Calculated properties

Within r2SCAN, GaAlAs2:O (P-4m2, 6.25% of As sites, [O] = 1.4×10²¹ cm⁻³) (ordered alloy, periodic array of neutral dopants, at the undoped r2SCAN lattice, site symmetry mm2, no spin-orbit coupling) (remark: not checked against measurements; another form is close in energy, and other methods may prefer it) is found to have a calculated mean height above the valence band edge of the majority-spin impurity band in the forbidden gap of 0.89 eV, a calculated energy of the in-gap impurity band bottom in the majority-spin channel with respect to the valence band edge of 0.46 eV, a calculated height of the majority-spin in-gap dopant band top above the VB edge of 1.01 eV, a degree of filling of the spin-majority impurity band in the forbidden gap of 99 %, a projection of the spin-up (majority) in-gap impurity band onto the O atom of 8 % and a fraction of the majority-spin in-gap impurity band localized on the nearest neighbors of O of 41 %.
Within r2SCAN ΔSCF, a Zn atom (neighbours O at 1.96, 1.99, 2.04 and 2.17 Å; nearest metal Zn at 3.00 Å; 2.27 Å from the defect) at interstitial H (charge +1; as a hydroxyl; nearest metals Zn at 2.3 Å, Zn at 2.5 Å, Ga at 2.6 Å, Zn at 2.8 Å and Zn at 2.9 Å) in amorphous gallium-zinc oxide (1:2 Ga:Zn) (remark: not checked against measurements; a learned potential made the glass; without the cell's charged background, about 0.2 eV higher per unit of positive charge) is found to have a zinc 2p core-level binding energy minus its mean value in the film without defects of 0.15 eV.
Within LAK with a full core hole on r2SCAN geometries, an O atom (neighbours Ga at 1.80 Å (which has 4 O), Ga at 1.82 Å (4 O), Zn at 1.97 Å (5 O)) in amorphous gallium-zinc oxide (5:1 Ga:Zn) (quenched structure 7, no defects, broadening of 1 eV, energy axis shifted so the ZnO peak matches experiment) (remark: such values missed their lab check; a learned potential made the glass) is found to have a photon energy at which the O K-edge absorption cross section first reaches 0.25 Mb of 532.50 eV, an O K-edge XAS intensity-weighted average energy (IWAE, 528–548 eV) of 539.03 eV, an O K-edge NEXAFS peak position (1st of 3) of 535.9 eV, an energy of the 2nd of 3 peaks in the O K-edge XANES of 537.9 eV and an energy position of peak 3 of 3 in the O K-edge absorption spectrum of 542.9 eV.
The (Vac_In + H_i) complex in cubic indium monophosphide in F-43m (charge -1, spin 1/2, about Cs symmetry, nucleus: In with 4 P at 2.55 to 2.57 Å, 2.56 Å from the atom with the most spin) was studied in r2SCAN on HSE06 geometries, where its atomic spin population (Voronoi partitioning) equals -0.001 electrons.
Li and B co-doped wurtzite ZnO (4.17% and 4.17% of cation sites, respectively) (zero external stress, single Zn44Li2B2O48 SQS cell, concerted ferroelectric switching via layered hexagonal geometry) was studied in HSE06 on r2SCAN+rVV10 geometries, where its calculated band gap (at the transition state) equals 2.72 eV.
The (S_O + Sn_Si) complex in alpha-quartz silicon(IV) oxide (charge +3, spin 1/2, about C1 symmetry, nucleus: O with 1 S at 1.55 Å and 1 Si at 1.75 Å, 1.55 Å from the atom with the most spin) was studied in DD-PBE0 on HSE06 geometries, where its ¹⁷O Fermi contact term equals -24.4 MHz, its electron–nuclear dipolar coupling constant T for ¹⁷O (A∥ = A_iso + 2T) equals -25.3 MHz, its ¹⁷O quadrupolar coupling constant C_Q equals -8.46 MHz and its atomic spin population (Voronoi partitioning) equals 0.136 electrons.
Within HSE06 ΔSCF on r2SCAN+rVV10 geometries, a surface O atom (bonded to H and Hf, and to Hf of the adsorbate; donating an H bond to O; 0.1 Å above the adsorbate-free surface's top heavy atom) beside intact adsorbed HfCp2Cl2 on hydroxyl-covered monoclinic HfO2(-111) with OH densities of 2.3 nm⁻² (terminal) and 2.3 nm⁻² (bridging) (at a coverage of 0.76/nm²) (remark: its lab check passed, but had no case like this) is found to have an O 1s BE (vs. E_vac of the adsorbate-free surface, one-point calibration to experiment) of 536.33 eV and an oxygen 1s core-electron binding energy shift (ΔCEBE) from the same level in the substrate of 1.13 eV.
Within HISS, V_O + H near the interface of m-HfO2(001) on amorphous SiO2 (at a depth of 1.5 Å in monoclinic HfO2 from interface 1) (remark: one site in one model; the defect moves or rebonds away from this site; its rebonding leaves an atom further out short of a bond; not checked against measurements) is found to have a hydrogen binding energy (positive when bound, relative to the free atom) for a charge-conserving reaction at q = 0 of 2.19 eV.
The reaction Al-N-H* + TaCl5 → Al-N-TaCl4* + HCl (next cycle's ligand exchange; following N-H* + AlMe3 → N-AlMe2* + CH4 and then N-AlMe2* + NH3 → N-AlMe(NH2)* + CH4 and then N-AlMe(NH2)* + NH3 → N-Al(NH2)2* + CH4; the grafted Al is bonded to one N and two NH2 of the surface) on (0001)-oriented beta-Si3N4 with surface concentrations of 6.0 NH2/nm2 and 6.0 NH/nm2 (simulation cell of area 1.50 nm²) was studied in RPBE//r2SCAN+rVV10 (remark: r2SCAN+rVV10 missed its lab check on barriers; a higher saddle may lie on the way), where its transition-state energy relative to the separated reactants equals 0.22 eV and its barrier of the reverse reaction (largest minimum-to-saddle energy rise) equals 0.37 eV.
Within LDA, the 8-formula-unit BaTiO3 perovskite supercell with 4 Nd substituted for Ba and 4 Al for Ti (disorder modeled by one SQS, zero external stress, Cc space group, a ≤ b ≤ c in pseudocubic notation) (remark: not checked against measurements; includes local shifts around the defects) is found to have a mean polar off-centring of titanium along the a axis of 0.001 Å, an average polar displacement of Ti along b of 0.001 Å, a c component of the average Ti polar displacement of 0.007 Å and an ionic contribution to the polarization based on formal charges of 1.7 μC/cm².
Within HSE06, the H-decorated V_O near the interface between Al2SiO5 and GaN(0001) (0.8 Å into amorphous Al2SiO5 from interface 1 (Ga face, (0001), of GaN)) (remark: one site in one model; a lower structure may be missing; the passivant doesn't stay bonded at the defect; not checked against measurements) is found to have an E_pass (vs. H2 molecules, E_F at GaN midgap, exothermic if negative) of -0.88 eV.
Within r2SCAN, Ir_i migration in Hf (hafnium metal) in P6_3/mmc is found to have a local magnetic moment on Ir in the most stable configuration of 0 μ_B, a defect-induced volume change upon relaxation, lowest-energy state of 24.1 Å3 and a shortest Ir–Hf interatomic distance in the most stable configuration of 2.49 Å.
the second transition state in the aqueous cleavage of the Si-O bond of Si(OSiH3)3-OSiH3 (a cluster model of SiO2) by HO2⁻ (keeping its O-O bond) (3 further explicit waters, etchant at 1 mol/L, associative path; at this point: Si-O breaks and H transfer) was studied in ωB97M-V/SMD//B3LYP-D4, where its Wiberg index of the scissile Si–O bond to the leaving group equals 0.17, its partial charge on the central Si from IAO population analysis equals 1.88 e and its IAO-derived partial atomic charge on the O being displaced equals -1.01 e.
An O atom (bonded to 2 Ga and 2 Zn; 3.05 Å from the defect) at an O vacancy (charge 0; the missing O was bonded to 2 Ga and 1 Zn; nearest metals Ga at 1.5 Å, Ga at 1.6 Å, Zn at 1.9 Å, Ga at 3.5 Å and Zn at 3.5 Å) in amorphous InGaZnO_x (In/Ga/Zn molar ratio 1/3/2) was studied in r2SCAN (remark: such values missed their lab check; a learned potential made the glass), where its ¹⁷O quadrupolar coupling constant C_Q equals -2.85 MHz and its quadrupole asymmetry parameter η equals 0.46.
Within RPBE//rev-vdW-DF2, SiF_ad on the Si termination of tetragonal WSi2(112) already bearing Cl adatoms at an areal density of 4.8 nm⁻² (A = 1.24 nm²) (remark: the same calculation in rev-vdW-DF2 missed its lab check on clean surfaces; the surface itself rearranges) is found to have a weakening of adsorption relative to the clean surface (positive if weaker) of 0.03 eV.
Within rev-vdW-DF2, the band of the symmetric B-H stretch of BH2 bonded to Si (one mode per cell) at the reacting site after the step BH3(g) → BH2* + H* (at the two atoms of one dimer (bare Si and bare Si)) on clean Si0.5Ge0.5(001)-(2×1) surface (simulation cell of 2.5 nm²) (remark: not checked against measurements; the product may have lower forms) is found to have an infrared band strength per cell for out-of-plane polarisation of 25 km/mol.
An O atom (in C5H7O2; bonded to C, and to Rh of the surface) of the adsorbed product of the step Cu(acac)2 → Cu(acac)* + acac* on Rh(111) (clean surface) (at a coverage of 1.01/nm²) was studied in PBEsol ΔSCF on r2SCAN+rVV10 geometries (remark: not checked against measurements; the product may have lower forms), where its work-function-corrected O 1s binding energy shift vs. O with 2 bonded H neighbours in H2O vapour (Φ of the adsorbate-free surface added) equals -4.25 eV.
The 24 Ga atoms in amorphous InGaZnO_x (In/Ga/Zn molar ratio 3/2/1) (pristine structure from quench run 3) was studied in r2SCAN (remark: not checked against measurements; a learned potential made the glass), where its SD over atoms of the Ga 1s chemical shift (initial state) equals 0.18 eV, its lowest Ga 1s core-electron binding energy (CEBE) shift from the site average in the initial-state picture equals -0.48 eV and its highest Ga 1s binding energy shift from the atoms' average in the initial-state approximation equals 0.34 eV.
A surface Si atom (bonded to 3 Si, and to Mn of the adsorbate; 0.1 Å above the adsorbate-free surface's top heavy atom) beside the adsorbed product of the step Si-H* + Mn(EtCp)2 → Si-Mn(EtCp)* + EtCpH on Si(100)-(2×1), with one H on each dimer atom (coverage 0.85 per nm²) was studied in r2SCAN on r2SCAN+rVV10 geometries (remark: the product may have lower forms), where its ground-state QTAIM charge of Si equals -0.16 e and its Q_Bader of Si (final state, incl. core-hole charge) equals -1.36 e.
Within ωB97X-D3(BJ), the gas-phase ligand-exchange TS for TiF4 + BBr3 → TiBrF3 + BBr2F (singlet pathway) is found to have an interatomic distance R(B-F) of the incipient bond of 1.96 Å and a MBO(B···F) for the bond being formed of 0.29.
Within rev-vdW-DF2, Al(acac)(CH3)2* = Al(CH3)2* + acac* over Pt(111) (acac: acetylacetonate) (remark: a reactant or product has no intact minimum; further bonds break past the saddle) is found to have an Al–O distance in the transition state, breaking bond of 3.56 Å, a magnitude of the imaginary frequency at the transition state in the rigid-slab approximation of 58 cm^-1, a net adsorbate charge at the transition state from Bader analysis of 1.17 e and a ΔE_ZPE‡ for the forward reaction of -0.03 eV.
Within r2SCAN+rVV10, the removal of one surface atom as GaCl3(g) on initially bare GaAs(110), after adsorbing 17.7 Cl per nm² (1.35 nm² cell) (remark: not checked against measurements; a rebuilt layer, which a real surface needn't reach; an upper bound) is found to have a removal energy at the easiest site found, with any ligands taken from the surface of 0.83 eV.
the formation of CH3O* and H* from CH3OH* on the Ru(0001) slab with Cp preadsorbed at a surface density of 1.3 nm⁻² (A = 1.59 nm²) was studied in RPBE//rev-vdW-DF2, where its activation energy (E_a) relative to the adsorbed reactant state equals 0.68 eV and its reverse activation barrier from the separately adsorbed products equals 1.14 eV.
gaseous Hacnac (name: 4-methylamino-3-penten-2-one) was studied in G0W0@ωB97X-D3(BJ)//ωB97X-D3(BJ) (remark: not checked against measurements), where its ionization energy of occupied level 17, counted from the highest, degenerate levels grouped equals 21.9 eV, its ionization energy of occupied level 18, counted from the highest, degenerate levels grouped equals 23.2 eV, its ionization energy of occupied level 19, counted from the highest, degenerate levels grouped equals 23.6 eV, its ionization energy of occupied level 20, counted from the highest, degenerate levels grouped equals 24.9 eV, its ionization energy of occupied level 21, counted from the highest, degenerate levels grouped equals 29.1 eV and its ionization energy of occupied level 22, counted from the highest, degenerate levels grouped equals 30.8 eV.